| formula | system | theory | remark | forward barrier from the beginning of the reaction path [eV] | apparent activation energy (TS relative to the separated reactants) [eV] |
|---|---|---|---|---|---|
| α-cristobalite SiO2(101) surface with a single-silanol density of 4.9 nm⁻² | reaction O-Mg(C5H5)* + O3 → O-Mg(C5H5O3)* (oxidant's insertion; following O-H* + MgCp2 → O-Mg(C5H5)* + CpH; the grafted Mg is bonded to one O and one OH of the surface), 1.63 nm² surface cell | rev-vdW-DF2//r2SCAN+rVV10 | not checked against measurements; a barrierless path may exist; a higher saddle may lie on the way; a spin crossing wasn't calculated; one determinant describes ozone poorly; other bonds change too; the saddle covers only part of the step; the saddle may be that of another motion | 0.00 | -2.04 |